Computed values

crystal  space group  theory  remark  energy of formation [eV per atom]
K2BiAsSnS6  P3  r2SCAN  doubtful: it includes the strain energy of another functional's geometry  -0.7